First-principles data

At the r²SCAN level, monoclinic Cu2SiS3 (#9) shows a density-of-states mass of conduction electrons of 0.31 m_0, an effective density of states in the conduction band at 300 K of 4.4e+18 per cm³, a gap to the next-higher conduction band of 0.54 eV, an effective hole mass of 1.2 m_0, a valence-band density-of-states effective mass of 2.1 m_0 and an effective density of states in the valence band at 300 K of 7.4e+19 per cm³.
At the r²SCAN+U level, FrMgVF6 (#74) shows a density-of-states mass of conduction electrons of 33 m_0, an effective density of states in the conduction band at 300 K of 4.8e+21 per cm³, an energy distance to the next-lowest conduction band with the same spin orientation of 1.25 eV, a valence-band density-of-states effective mass of 37 m_0, an effective density of states in the valence band at 300 K of 5.7e+21 per cm³ and a spacing between the uppermost valence band and the next one of like spin of 0.01 eV.
According to r²SCAN, MgCuH3 (Ama2) has a density-of-states mass of conduction electrons of 1.0 m_0, an effective density of states in the conduction band at 300 K of 2.5e+19 per cm³, a gap to the next-higher conduction band of 0.85 eV, an effective hole mass of 0.86 m_0, a valence-band density-of-states effective mass of 0.91 m_0 and an effective density of states in the valence band at 300 K of 2.2e+19 per cm³.
At the r²SCAN+rVV10 level, Ca4PBr5 (#12) shows a density-of-states mass of conduction electrons of 0.89 m_0, an effective density of states in the conduction band at 300 K of 2.1e+19 per cm³, a gap to the next-higher conduction band of 0.52 eV, an effective hole mass of 1.1 m_0, a valence-band density-of-states effective mass of 2.4 m_0 and an effective density of states in the valence band at 300 K of 9.4e+19 per cm³.
At the r²SCAN+rVV10 level, CsNa2AgCl4 (#63) shows a density-of-states mass of conduction electrons of 0.46 m_0, an effective density of states in the conduction band at 300 K of 7.7e+18 per cm³, a gap to the next-higher conduction band of 0.50 eV, an effective hole mass of 3.4 m_0, a valence-band density-of-states effective mass of 7.8 m_0 and an effective density of states in the valence band at 300 K of 5.5e+20 per cm³.
According to r²SCAN+rVV10, CsRb3Br4 (#65) has a density-of-states mass of conduction electrons of 0.38 m_0, an effective density of states in the conduction band at 300 K of 5.9e+18 per cm³, a gap to the next-higher conduction band of 0.82 eV, an effective hole mass of 3.2 m_0, a valence-band density-of-states effective mass of 7.0 m_0 and an effective density of states in the valence band at 300 K of 4.7e+20 per cm³.
According to r²SCAN+U, Na2Ce3Br8 (#1) has a density-of-states mass of conduction electrons of 13 m_0, an effective density of states in the conduction band at 300 K of 1.2e+21 per cm³, an energy distance to the next-lowest conduction band with the same spin orientation of 0.05 eV, an absolute energy difference between the majority- and minority-spin conduction band edges of 0.14 eV, an effective hole mass of 2.3 m_0 and a valence-band density-of-states effective mass of 5.2 m_0.
At the r²SCAN level, Pa6NpN12 (#148) shows a density-of-states mass of conduction electrons of 20 m_0, an effective density of states in the conduction band at 300 K of 2.3e+21 per cm³, an energy distance to the next-lowest conduction band with the same spin orientation of 0.00 eV, a valence-band density-of-states effective mass of 25 m_0, an effective density of states in the valence band at 300 K of 3.1e+21 per cm³ and a spacing between the uppermost valence band and the next one of like spin of 0.32 eV.
At the r²SCAN level, YAgMgF6 (#102) shows a density-of-states mass of conduction electrons of 0.61 m_0, an effective density of states in the conduction band at 300 K of 1.2e+19 per cm³, a gap to the next-higher conduction band of 1.11 eV, an effective hole mass of 5.0 m_0, a valence-band density-of-states effective mass of 22 m_0 and an effective density of states in the valence band at 300 K of 2.6e+21 per cm³.
According to r²SCAN+rVV10, C5H7CdCl2NO2 (#19) has a density-of-states mass of conduction electrons of 13 m_0, an effective density of states in the conduction band at 300 K of 1.2e+21 per cm³, a gap to the next-higher conduction band of 0.00 eV, an effective hole mass of 2.3 m_0, a valence-band density-of-states effective mass of 6.7 m_0 and an effective density of states in the valence band at 300 K of 4.4e+20 per cm³.
According to r²SCAN+U, Fe7(PO4)6 (#2) has a density-of-states mass of conduction electrons of 18 m_0, an effective density of states in the conduction band at 300 K of 1.9e+21 per cm³, an energy distance to the next-lowest conduction band with the same spin orientation of 0.10 eV, a valence-band density-of-states effective mass of 20 m_0, an effective density of states in the valence band at 300 K of 2.3e+21 per cm³ and a spacing between the uppermost valence band and the next one of like spin of 0.06 eV.
At the r²SCAN level, KPuO(AsO4) (#15) shows a density-of-states mass of conduction electrons of 8.8 m_0, an effective density of states in the conduction band at 300 K of 6.5e+20 per cm³, an energy distance to the next-lowest conduction band with the same spin orientation of 0.14 eV, an absolute energy difference between the majority- and minority-spin conduction band edges of 1.38 eV, an effective hole mass of 6.0 m_0 and a valence-band density-of-states effective mass of 11 m_0.
According to r²SCAN, chromium(III) sulfide (Cr2S3) (#11) has a density-of-states mass of conduction electrons of 4.2 m_0, an effective density of states in the conduction band at 300 K of 2.1e+20 per cm³, an energy distance to the next-lowest conduction band with the same spin orientation of 0.03 eV, an effective hole mass of 1.4 m_0, a valence-band density-of-states effective mass of 3.0 m_0 and an effective density of states in the valence band at 300 K of 1.3e+20 per cm³.
At the r²SCAN+rVV10 level, TlPmGeCl6 (#163) shows a density-of-states mass of conduction electrons of 5.6 m_0, an effective density of states in the conduction band at 300 K of 3.3e+20 per cm³, a gap to the next-higher conduction band of 0.00 eV, an effective hole mass of 1.2 m_0, a valence-band density-of-states effective mass of 1.1 m_0 and an effective density of states in the valence band at 300 K of 2.9e+19 per cm³.
At the r²SCAN level, Ag2Al2GeO6 (#12) shows a density-of-states mass of conduction electrons of 0.57 m_0, an effective density of states in the conduction band at 300 K of 1.1e+19 per cm³, a gap to the next-higher conduction band of 3.75 eV, an effective hole mass of 2.3 m_0, a valence-band density-of-states effective mass of 3.9 m_0 and an effective density of states in the valence band at 300 K of 2e+20 per cm³.
According to r²SCAN+U, MgInVO4 (#76) has a density-of-states mass of conduction electrons of 17 m_0, an effective density of states in the conduction band at 300 K of 1.7e+21 per cm³, an energy distance to the next-lowest conduction band with the same spin orientation of 0.00 eV, an absolute energy difference between the majority- and minority-spin conduction band edges of 0.33 eV, an effective hole mass of 7.9 m_0 and a valence-band density-of-states effective mass of 5.9 m_0.
According to r²SCAN+rVV10, C13H17NO3 (#9) has a density-of-states mass of conduction electrons of 5.7 m_0, an effective density of states in the conduction band at 300 K of 3.4e+20 per cm³, a gap to the next-higher conduction band of 0.01 eV, an effective hole mass of 47 m_0, a valence-band density-of-states effective mass of 20 m_0 and an effective density of states in the valence band at 300 K of 2.3e+21 per cm³.
According to r²SCAN+rVV10, RbAgCu2I4 (#23) has a density-of-states mass of conduction electrons of 0.43 m_0, an effective density of states in the conduction band at 300 K of 7e+18 per cm³, a gap to the next-higher conduction band of 0.73 eV, an effective hole mass of 1.5 m_0, a valence-band density-of-states effective mass of 1.5 m_0 and an effective density of states in the valence band at 300 K of 4.7e+19 per cm³.
According to r²SCAN, CsNpOsO6 (Imma) has a density-of-states mass of conduction electrons of 4.4 m_0, an effective density of states in the conduction band at 300 K of 2.3e+20 per cm³, an energy distance to the next-lowest conduction band with the same spin orientation of 0.21 eV, an effective hole mass of 0.83 m_0, a valence-band density-of-states effective mass of 3.5 m_0 and an effective density of states in the valence band at 300 K of 1.7e+20 per cm³.
According to r²SCAN+U, GdCrTeO6 (#163) has a density-of-states mass of conduction electrons of 1.3 m_0, an effective density of states in the conduction band at 300 K of 3.7e+19 per cm³, an energy distance to the next-lowest conduction band with the same spin orientation of 0.08 eV, an effective hole mass of 6.8 m_0, a valence-band density-of-states effective mass of 8.4 m_0 and an effective density of states in the valence band at 300 K of 6.2e+20 per cm³.
According to r²SCAN+rVV10, Cs2PdSb2 (#63) has a density-of-states mass of conduction electrons of 1.8 m_0, an effective density of states in the conduction band at 300 K of 5.8e+19 per cm³, a gap to the next-higher conduction band of 0.19 eV, an effective hole mass of 1.5 m_0, a valence-band density-of-states effective mass of 3.6 m_0 and an effective density of states in the valence band at 300 K of 1.7e+20 per cm³.
At the r²SCAN+rVV10 level, silicon arsenide (SiAs) (#166) shows a density-of-states mass of conduction electrons of 1.2 m_0, an effective density of states in the conduction band at 300 K of 3.1e+19 per cm³, a gap to the next-higher conduction band of 0.15 eV, an effective hole mass of 0.31 m_0, a valence-band density-of-states effective mass of 0.45 m_0 and an effective density of states in the valence band at 300 K of 7.6e+18 per cm³.
According to r²SCAN, Na2WO2F4 (#60) has a density-of-states mass of conduction electrons of 16 m_0, an effective density of states in the conduction band at 300 K of 1.6e+21 per cm³, a gap to the next-higher conduction band of 0.00 eV, an effective hole mass of 20 m_0, a valence-band density-of-states effective mass of 14 m_0 and an effective density of states in the valence band at 300 K of 1.4e+21 per cm³.
According to r²SCAN, tetragonal double perovskite Sr2GaSbO6 has a density-of-states mass of conduction electrons of 0.30 m_0, an effective density of states in the conduction band at 300 K of 4.1e+18 per cm³, a gap to the next-higher conduction band of 3.89 eV, an effective hole mass of 1.7 m_0, a valence-band density-of-states effective mass of 6.8 m_0 and an effective density of states in the valence band at 300 K of 4.5e+20 per cm³.